Simulation summary

- Zn$_2$MgSr$_5$ in No. 69, substitutional lanthanum on the strontium site (LaSr) (9-fold site), 1 in 20: GGA-PBEsol energy of substitution 0.27 eV
- ZrPdAs in P31m, Nb substituting for Zr, 1 in 9: rev-vdW-DF2 (remark: doubtful: it includes the strain energy of another functional's geometry) energy of substitution 1.49 eV
- skippenite (Bi2Se2Te) in R-3m, As substituting for Bi, 1 in 14: r²SCAN+rVV10 energy of substitution 0.89 eV
- NiIrSe$_4$ in No. 12, substitutional sulfur on the selenium site (SSe) (next to 2 Ir and 1 Ni), 1 in 24: r²SCAN+D3(BJ) energy of substitution -0.18 eV
- Nb$_2$Ti$_4$CN$_5$ in No. 12, substitutional chlorine on the nitrogen site (ClN) (site 3 of 3), 1 in 15: HSE energy of substitution 3.81 eV
- YSrBS$_4$ in No. 11, substitutional germanium on the boron site (GeB), 1 in 4: GGA-PBEsol energy of substitution 1.95 eV
- AlCo$_2$Mn in No. 225, substitutional iron on the aluminum site (FeAl), 1 in 8: r²SCAN energy of substitution 0.79 eV
- γ-AlTi, substitutional silicon on the titanium site (SiTi), 1 in 16: GGA-PBEsol energy of substitution -0.04 eV
- Pb$_3$InZr$_5$ in No. 193, substitutional molybdenum on the zirconium site (MoZr) (7-fold site), 1 in 20: r²SCAN energy of substitution 2.10 eV
- tetragonal scheelite VBiO$_4$, substitutional nickel on the bismuth site ($\mathrm{Ni_{Bi}}$), 1 in 4: r²SCAN+rVV10 energy of substitution 3.42 eV
- Ta$_2$Ti$_2$Ge$_3$Si$_5$ in No. 5, substitutional indium on the silicon site (InSi) (next to 4 Ge, 5 Si, 3 Ta and 2 Ti), 1 in 10: GGA-PBEsol energy of substitution 1.33 eV
- Ta2Se in P4/nmm, N substituting for Se, 1 in 8: HSE (remark: doubtful: it includes the strain energy of another functional's geometry) energy of substitution 0.02 eV
- purple plague (Al$_2$Au) in No. 225, substitutional silver on the aluminum site (AgAl), 1 in 32: HSE (remark: doubtful) energy of substitution 1.14 eV
- hexagonal GaTe in No. 194, substitutional platinum on the tellurium site (PtTe), 1 in 16: rVV10 energy of substitution 1.12 eV
- NbFeBa$_2$O$_6$ in No. 225, substitutional sulfur on the oxygen site (SO), 1 in 24: N12 (remark: not the ground state; doubtful: it includes the strain energy of another functional's geometry) energy of substitution 3.34 eV
- Cs2KIrBr6 in Fm-3m, As substituting for Ir, 1 in 4: r²SCAN energy of substitution -0.39 eV